Calculated properties

## SbSe (C2/m), sheet, 3 layers
TM results
electronic DOS in a window of about ±0.2 eV centered on the Fermi energy: 0.069 states/eV per atom

## barium iron niobium oxide Ba2FeNbO6 (Fm-3m, #225), N atom occupying an O lattice site, on 1 of 24 sublattice sites
r²SCAN results
remark: not the ground state
net spin magnetisation per cell: 19 μB
maximum local spin moment: 4.058 μB